Computed values

At the SevenNet-l3i5 (machine-learned potential) level, Ga4PAsSb2 (P-4m2) shows an E$_{f}$ of -0.22 eV/atom.